With PBEsol, we obtain for the lanthanum iridium oxide La<sub>6</sub>IrO<sub>12</sub> (R-3, No. 148) (+2.4% strain along [0001], no Poisson relaxation) (remark: without LO-TO splitting) a highest-frequency Γ mode without LO–TO splitting of 638 cm^-1.
Calculations on CdCs<sub>2</sub>Cl<sub>2</sub>Br<sub>2</sub> (I4/mmm, No. 139) with PET-OMat-S+D3(BJ) (machine-learned potential) yield a V/N of 35.8 Å3/atom.
Calculations on the Zr-Rh-Pd-Cu compound ZrRhPdCu (Pmmm, No. 47) with r²SCAN yield a density of electronic states g(E) within roughly 0.2 eV on either side of the Fermi level of 0.209 states/eV per atom, a Fermi velocity averaged over the Fermi surface of 3.982 10⁵ m/s, a direction-averaged Drude plasma frequency of 2.889 eV and a ⟨ρλ⟩ (orientational average) of 36.01 10⁻¹⁶ Ω m².
With HSE06, we obtain for the scandium selenide ScSe (P6<sub>3</sub>/mmc, No. 194) (remark: doubtful: it includes the strain energy of another functional's geometry) an E<sub>f</sub> of -1.76 eV/atom.
With MACE-MPA-0 (machine-learned potential), we obtain for Zn<sub>3</sub>MgCdSTe<sub>4</sub> (Cm, No. 8) a G<sub>VRH</sub> of 18.15 GPa, an isotropic Young's modulus in the Voigt–Reuss–Hill (VRH) scheme of 47.82 GPa, a maximum phonon frequency at Γ (simulation cell) of 266.8 cm^-1, an alloy formation enthalpy from the Imm2 parent compounds CdZn<sub>4</sub>STe<sub>4</sub> and CdMg<sub>4</sub>STe<sub>4</sub> of 15.65 meV/atom, a Poisson's ratio from the Hill-averaged bulk and shear moduli of 0.317 and a longitudinal wave velocity of the polycrystalline aggregate of 3.733 km s⁻¹.
With r²SCAN, we obtain for MgEu<sub>4</sub>Se<sub>2</sub>Te<sub>3</sub> (R3m, No. 160) a lowest optical phonon frequency at Γ (imaginary shown as negative) of 36.06 cm^-1.
Calculations on the Ca-Ag-Ga compound CaAgGa<sub>3</sub> (I-4m2, No. 119) with r²SCAN yield a density of electronic states g(E) within roughly 0.2 eV on either side of the Fermi level of 0.322 states/eV per atom, a direction-averaged Drude plasma frequency of 5.687 eV, an in-plane Drude plasma frequency of 5.487 eV, a Drude plasma energy ħω_p along the c axis of 6.067 eV, a ⟨ρλ⟩ (orientational average) of 13.82 10⁻¹⁶ Ω m² and a (ρλ)_ab of 14.86 10⁻¹⁶ Ω m².
Calculations on B2 NiMn (Pm-3m) with PET-OMat-S (machine-learned potential) (remark: without LO-TO splitting) yield a highest-frequency Γ mode without LO–TO splitting of 243 cm^-1.
With AM05, we obtain for AlGaV2O8 (Cm) a V/N of 11.1 Å3/atom.
Calculations on Ni2Te (Cmcm) (+1% biaxial strain in the (010) plane) with r2SCAN+rVV10 yield a largest Te–ligand distance in the first coordination shell of 2.479 Å and a relative change in the (010) interplanar spacing of -1.140 %.
Calculations on ordered Bi<sub>2</sub>Te<sub>1.5</sub>S<sub>1.5</sub> (Pmn2<sub>1</sub>, No. 31) with r2SCAN+D4 yield an electron band mass of 0.29 m0.
Calculations on Be<sub>3</sub>MgS<sub>2</sub>Te<sub>2</sub> (R3m, No. 160) with PBEsol yield a V/N of 20.2 Å3/atom.